Relaxed structures from a DFT study of Co(CO) adsorbed on Al/Co-terminated CoAl(110) precovered with 6.6 CO per nm²

They can include metastable forms and reference structures, such as a clean host or a free molecule. Learned potentials proposed many of the starting structures, and made any amorphous part.

A slab (Al32C7Co33O7, net moment 1.3 μB), relaxed in rev-vdW-DF2 with the first 32 atoms held:
79
Lattice="9.8332 0 0 -3.2777 9.2708 0 0 0 25" pbc="T T F"
Al 0 0 6
Co 2.458 0 6
Al 4.917 0 6
Co 7.375 0 6
Co -0.819 2.318 6
Al 1.639 2.318 6
Co 4.097 2.318 6
Al 6.555 2.318 6
Al -1.639 4.635 6
Co 0.819 4.635 6
Al 3.278 4.635 6
Co 5.736 4.635 6
Co -2.458 6.953 6
Al 0 6.953 6
Co 2.458 6.953 6
Al 4.917 6.953 6
Co 0.819 1.159 8.007
Al 3.278 1.159 8.007
Co 5.736 1.159 8.007
Al 8.194 1.159 8.007
Al 0 3.477 8.007
Co 2.458 3.477 8.007
Al 4.917 3.477 8.007
Co 7.375 3.477 8.007
Co -0.819 5.794 8.007
Al 1.639 5.794 8.007
Co 4.097 5.794 8.007
Al 6.555 5.794 8.007
Al -1.639 8.112 8.007
Co 0.819 8.112 8.007
Al 3.278 8.112 8.007
Co 5.736 8.112 8.007
Co 2.448 0.009 10.01
Al 4.929 0.017 9.959
Al 1.633 2.321 10.001
Co 4.09 2.321 10.027
Al 6.553 2.314 10.001
Co 9.01 2.316 10.027
Co 0.822 4.642 10.044
Al 3.275 4.638 10.005
Co 5.737 4.629 10.026
Al 8.192 4.633 10.012
Al -0.009 6.94 10.006
Co 2.471 6.944 10.011
Al 4.922 6.949 10.002
Co -2.456 6.961 10.045
Al -3.274 9.269 10.004
Co 4.101 9.267 10.025
Co 0.84 8.151 11.866
Al 3.266 1.152 12.028
Al 8.188 1.151 12.023
Al -0.011 3.464 12.034
Al 4.907 3.457 12.024
Al 6.556 5.789 12.031
Al 3.268 8.088 12.027
Co 5.713 1.119 12.065
Co 0.815 1.16 12.056
Co 7.349 3.442 12.068
Co 2.447 3.486 12.057
Co -0.869 5.72 12.113
Al 1.645 5.833 12.086
Co 4.122 5.776 12.056
Al -1.606 8.119 12.086
Co 5.732 8.117 12.058
C 5.529 0.836 13.771
C 0.894 1.112 13.8
C 7.246 3.318 13.806
C 2.326 3.583 13.798
C 4.257 5.681 13.795
Co 0.274 7.26 13.803
C 5.622 8.189 13.801
C -0.872 5.764 13.898
O 5.408 0.646 14.913
O 4.363 5.606 14.947
O 0.965 1.068 14.956
O 7.175 3.233 14.959
O 2.224 3.664 14.95
O 5.53 8.248 14.955
O -1.01 5.614 15.074

A slab (Al32C7Co33O7, net moment 2.3 μB), relaxed in rev-vdW-DF2 with the first 32 atoms held:
79
Lattice="9.8332 0 0 -3.2777 9.2708 0 0 0 25" pbc="T T F"
Al 0 0 6
Co 2.458 0 6
Al 4.917 0 6
Co 7.375 0 6
Co -0.819 2.318 6
Al 1.639 2.318 6
Co 4.097 2.318 6
Al 6.555 2.318 6
Al -1.639 4.635 6
Co 0.819 4.635 6
Al 3.278 4.635 6
Co 5.736 4.635 6
Co -2.458 6.953 6
Al 0 6.953 6
Co 2.458 6.953 6
Al 4.917 6.953 6
Co 0.819 1.159 8.007
Al 3.278 1.159 8.007
Co 5.736 1.159 8.007
Al 8.194 1.159 8.007
Al 0 3.477 8.007
Co 2.458 3.477 8.007
Al 4.917 3.477 8.007
Co 7.375 3.477 8.007
Co -0.819 5.794 8.007
Al 1.639 5.794 8.007
Co 4.097 5.794 8.007
Al 6.555 5.794 8.007
Al -1.639 8.112 8.007
Co 0.819 8.112 8.007
Al 3.278 8.112 8.007
Co 5.736 8.112 8.007
Al 0.003 0.005 9.989
Co 7.38 0.002 10.024
Al 1.638 2.316 10.002
Co 4.111 2.301 10.018
Al 6.554 2.318 10.003
Co 8.999 2.338 10.022
Co 0.797 4.639 10.023
Al 3.275 4.633 9.99
Co 5.729 4.636 10.024
Al 8.189 4.639 10.008
Co 2.459 6.949 10.023
Co -2.459 6.96 10.025
Al 0 6.953 10.002
Al 4.916 6.954 10.011
Co -0.797 9.262 10.015
Al 1.641 9.27 10.008
Co 0.823 1.153 11.943
Co 2.462 3.475 11.944
Al 8.213 1.177 12.035
Al 4.892 3.46 12.037
Al 1.63 5.772 12.032
Al 6.534 5.812 12.024
Al -1.629 8.14 12.038
Al 3.297 8.099 12.022
Co 5.753 1.145 12.055
Al 3.26 1.166 12.119
Al -0.01 3.478 12.126
Co 7.345 3.494 12.054
Co -0.841 5.814 12.052
Co 4.078 5.772 12.072
Co 0.839 8.101 12.055
Co 5.754 8.142 12.071
Co 1.53 2.433 13.748
C 5.833 1.096 13.8
C 7.282 3.541 13.8
C 3.979 5.64 13.806
C -0.88 5.841 13.799
C 0.895 8.061 13.802
C 5.857 8.286 13.803
O 5.898 1.057 14.956
O 7.228 3.579 14.957
O 3.926 5.572 14.963
O -0.911 5.865 14.957
O 0.938 8.029 14.958
O 5.912 8.363 14.959
C 1.254 2.991 15.421
O 1.05 3.408 16.475

A slab (Al32C7Co33O7, net moment 2.3 μB), relaxed in rev-vdW-DF2 with the first 32 atoms held:
79
Lattice="9.8332 0 0 -3.2777 9.2708 0 0 0 25" pbc="T T F"
Al 0 0 6
Co 2.458 0 6
Al 4.917 0 6
Co 7.375 0 6
Co -0.819 2.318 6
Al 1.639 2.318 6
Co 4.097 2.318 6
Al 6.555 2.318 6
Al -1.639 4.635 6
Co 0.819 4.635 6
Al 3.278 4.635 6
Co 5.736 4.635 6
Co -2.458 6.953 6
Al 0 6.953 6
Co 2.458 6.953 6
Al 4.917 6.953 6
Co 0.819 1.159 8.007
Al 3.278 1.159 8.007
Co 5.736 1.159 8.007
Al 8.194 1.159 8.007
Al 0 3.477 8.007
Co 2.458 3.477 8.007
Al 4.917 3.477 8.007
Co 7.375 3.477 8.007
Co -0.819 5.794 8.007
Al 1.639 5.794 8.007
Co 4.097 5.794 8.007
Al 6.555 5.794 8.007
Al -1.639 8.112 8.007
Co 0.819 8.112 8.007
Al 3.278 8.112 8.007
Co 5.736 8.112 8.007
Al 0.003 0.004 9.989
Co 7.381 0.001 10.023
Al 1.639 2.317 10.002
Co 4.112 2.3 10.018
Al 6.555 2.317 10.003
Co 9.001 2.338 10.021
Co 0.798 4.64 10.023
Al 3.275 4.633 9.99
Co 5.73 4.635 10.024
Al 8.189 4.639 10.008
Co 2.459 6.948 10.024
Co -2.459 6.959 10.024
Al 0.001 6.953 10.002
Al 4.917 6.953 10.012
Co -0.797 9.263 10.014
Al 1.642 9.269 10.008
Co 0.824 1.153 11.942
Co 2.463 3.476 11.945
Al 8.215 1.177 12.032
Al 4.893 3.458 12.039
Al 1.632 5.774 12.037
Al 6.536 5.812 12.024
Al -1.63 8.138 12.035
Al 3.296 8.097 12.024
Co 5.757 1.143 12.056
Al 3.263 1.169 12.117
Al -0.009 3.478 12.125
Co 7.345 3.494 12.054
Co -0.839 5.812 12.052
Co 4.081 5.771 12.073
Co 0.836 8.103 12.055
Co 5.755 8.142 12.071
Co 1.524 2.421 13.747
C 5.88 1.067 13.798
C 7.266 3.549 13.8
C 3.996 5.633 13.807
C -0.857 5.822 13.8
C 0.843 8.104 13.803
C 5.867 8.287 13.802
O 5.982 1.004 14.95
O 7.199 3.592 14.955
O 3.954 5.559 14.964
O -0.87 5.831 14.958
O 0.844 8.108 14.961
O 5.93 8.364 14.958
C 1.183 2.891 15.437
O 0.935 3.243 16.505

A slab (Al32C7Co33O7, net moment 2.3 μB), relaxed in rev-vdW-DF2 with the first 32 atoms held:
79
Lattice="9.8332 0 0 -3.2777 9.2708 0 0 0 25" pbc="T T F"
Al 0 0 6
Co 2.458 0 6
Al 4.917 0 6
Co 7.375 0 6
Co -0.819 2.318 6
Al 1.639 2.318 6
Co 4.097 2.318 6
Al 6.555 2.318 6
Al -1.639 4.635 6
Co 0.819 4.635 6
Al 3.278 4.635 6
Co 5.736 4.635 6
Co -2.458 6.953 6
Al 0 6.953 6
Co 2.458 6.953 6
Al 4.917 6.953 6
Co 0.819 1.159 8.007
Al 3.278 1.159 8.007
Co 5.736 1.159 8.007
Al 8.194 1.159 8.007
Al 0 3.477 8.007
Co 2.458 3.477 8.007
Al 4.917 3.477 8.007
Co 7.375 3.477 8.007
Co -0.819 5.794 8.007
Al 1.639 5.794 8.007
Co 4.097 5.794 8.007
Al 6.555 5.794 8.007
Al -1.639 8.112 8.007
Co 0.819 8.112 8.007
Al 3.278 8.112 8.007
Co 5.736 8.112 8.007
Co 2.452 -0.001 10.025
Al 4.911 0.004 10.008
Co 7.351 0.005 10.022
Co -0.819 2.312 10.023
Al 1.638 2.318 10.012
Co 4.095 2.325 10.024
Al 6.555 2.318 10.002
Al -1.637 4.634 10.008
Co 0.824 4.637 10.024
Al 3.28 4.64 9.99
Co 5.758 4.627 10.016
Co -2.444 6.936 10.016
Al -0.001 6.953 10.002
Co 2.446 6.973 10.022
Al 4.917 6.952 10.002
Al 6.552 9.267 9.99
Co 4.1 5.79 11.944
Co 5.742 8.109 11.944
Al 8.184 1.134 12.032
Al 3.254 1.174 12.024
Al 0.02 3.465 12.022
Al 4.926 3.507 12.038
Al 1.656 5.81 12.034
Al -1.662 8.096 12.037
Co 0.798 1.135 12.072
Co 5.709 1.182 12.053
Co 2.475 3.504 12.072
Co 7.397 3.463 12.055
Co -0.806 5.782 12.055
Al 6.539 5.803 12.118
Co 0.794 8.126 12.052
Al 3.269 8.12 12.126
Co 4.777 7.053 13.748
C 0.697 0.997 13.804
C 5.627 1.242 13.798
C 7.5 3.38 13.798
C 2.574 3.646 13.804
C -0.782 5.762 13.803
C 0.779 8.141 13.8
O 0.643 0.924 14.961
O 5.561 1.293 14.953
O 7.582 3.313 14.952
O 2.626 3.722 14.961
O -0.763 5.747 14.96
O 0.765 8.152 14.958
C 4.282 7.409 15.426
O 3.913 7.674 16.484

A slab (Al32C7Co33O7, net moment 1.1 μB), relaxed in rev-vdW-DF2 with the first 32 atoms held:
79
Lattice="9.8332 0 0 -3.2777 9.2708 0 0 0 25" pbc="T T F"
Al 0 0 6
Co 2.458 0 6
Al 4.917 0 6
Co 7.375 0 6
Co -0.819 2.318 6
Al 1.639 2.318 6
Co 4.097 2.318 6
Al 6.555 2.318 6
Al -1.639 4.635 6
Co 0.819 4.635 6
Al 3.278 4.635 6
Co 5.736 4.635 6
Co -2.458 6.953 6
Al 0 6.953 6
Co 2.458 6.953 6
Al 4.917 6.953 6
Co 0.819 1.159 8.007
Al 3.278 1.159 8.007
Co 5.736 1.159 8.007
Al 8.194 1.159 8.007
Al 0 3.477 8.007
Co 2.458 3.477 8.007
Al 4.917 3.477 8.007
Co 7.375 3.477 8.007
Co -0.819 5.794 8.007
Al 1.639 5.794 8.007
Co 4.097 5.794 8.007
Al 6.555 5.794 8.007
Al -1.639 8.112 8.007
Co 0.819 8.112 8.007
Al 3.278 8.112 8.007
Co 5.736 8.112 8.007
Al 4.923 0.013 10.012
Al 1.637 2.321 10.013
Co 4.076 2.333 9.998
Al 6.546 2.308 10.012
Co 9.009 2.313 10.027
Al -1.633 4.629 10.004
Co 0.82 4.635 10.031
Al 3.274 4.636 10.013
Co 5.738 4.637 10.019
Co -2.449 6.947 10.015
Al 0.008 6.949 10.004
Co 2.461 6.959 10.027
Al 4.921 6.957 9.998
Co -0.82 9.268 10.019
Co 4.111 9.261 10.011
Al 6.554 9.266 9.998
Co 0.777 1.149 12.041
Al 3.243 1.104 12.014
Al 8.163 1.138 12.043
Co 5.701 1.183 11.975
Al 0.008 3.472 12.039
Al 4.957 3.527 12.014
Al 1.646 5.788 12.039
Co 4.092 5.838 12.041
Al 6.569 5.787 12.011
Al -1.627 8.101 12.011
Al 3.287 8.149 12.043
Co 7.397 3.446 12.067
Co 2.448 3.484 12.081
Co -0.815 5.791 12.063
Co 0.855 8.101 12.067
Co 5.757 8.097 12.056
Co 4.009 2.38 13.749
C 0.759 1.182 13.788
C 7.223 3.256 13.788
C -0.829 5.8 13.808
C 4.055 5.844 13.788
C 5.916 7.984 13.794
C 0.975 8.328 13.788
C 2.459 3.476 13.896
O 0.724 1.2 14.947
O 7.125 3.148 14.942
O 4.025 5.871 14.947
O 6.043 7.894 14.942
O 1.045 8.457 14.942
O 2.139 3.702 15.015
O -0.843 5.81 14.967
